Calculated properties

formula, space group, theory, calculated band gap [eV]
AgBiF4, "P4/mmm, tetragonal", TASK, 3.4